Calculated properties

cubic ZnNiAs (space group F-43m, cubic) by r²SCAN => rigidity modulus 30 GPa, E 82 GPa
Fe2W Laves phase by r²SCAN => density 12.68 g/cm3, energy relative to competing phases 133 meV/atom, cohesive energy 5.63 eV atom⁻¹, density of states at the Fermi energy 0.66 per eV per atom
orthorhombic Li2CsBr3 (space group Cmc2_1, orthorhombic) by r²SCAN+rVV10 => density 3.57 g/cm3, energy relative to competing phases 7 meV/atom, cohesive energy 3.25 eV atom⁻¹
orthorhombic PtOsSrB2 (space group Fdd2, orthorhombic) by GGA-PBE => net magnetization 0.00 μ_B/atom
NaCl-type rubidium bromide by r²SCAN+rVV10 => density 3.42 g/cm3, cohesive energy 3.14 eV atom⁻¹; vs expt.: density = 3.35 g/cm³ (face-centred cubic), cohesive energy = 584 kJ/mol, or 3.03 eV per atom (heats of formation)
tetragonal Ga2GeSe (space group I-42d, tetragonal) by r²SCAN => density 5.09 g/cm3, energy relative to competing phases -6 meV/atom, cohesive energy 3.37 eV atom⁻¹
orthorhombic GaCo2Mn5 (space group Pmn2_1, orthorhombic) by r²SCAN => volume 13.0 Å³ per atom
hexagonal tripotassium bismuthide (space group P6_3/mmc, hexagonal) by a fit to the RPA's screening (on r²SCAN's bands) => screening parameter μ 0.96 Å⁻¹